According to PBEsol+D3(BJ), SbCl5 (P63/mmc) (at 1 GPa) (remark: doubtful) has a harmonic average of the effective mass of holes over crystal directions of 3.746 m_0.
At the r2SCAN+rVV10 level, SnVMoS6 (P3m1) (at 4 GPa) shows a magnetization M of 0.12 Bohr magnetons per atom.
At the r2SCAN meta-GGA level, Cu2HgPbS4 (I-42m) shows a formation energy from the elements of -0.29 eV per atom.
At the GGA-PBEsol level, AlIn2N2P (P3m1) (+1.12% shear strain between [11-20] and [1-100]) shows an average DOS within approximately ±0.2 eV of the Fermi level of 0.123 states/eV per atom, a ΔE vs. the undeformed cell of 0.279 meV per atom and a stress in shear of 0.478 GPa.
At the HSE06 hybrid DFT level, Sc4InSnC2 (P-6m2) (on the lattice of Ti4InSnC2) shows an average DOS within approximately ±0.2 eV of the Fermi level of 0.168 states/eV per atom.
At the vdW-DF-C09 level, HfSn2PtS8 (P3m1) (+3.6% biaxial strain in the (0001) plane) shows a theoretical E_gap of 0.56 eV.
According to PET-MAD-S 1.6 (machine-learned potential), cubic pyrochlore calcium pyrotantalate (+1.6% uniaxial strain along [111], other dimensions held) has a ΔE vs. the undeformed cell of 2.928 meV per atom and a σ_uniaxial (tensile > 0) of 4.560 GPa.
According to SOGGA, PdSn6 (P4/mmm, No. 123) (remark: doubtful) has an average DOS within approximately ±0.2 eV of the Fermi level of 0.385 states/eV per atom.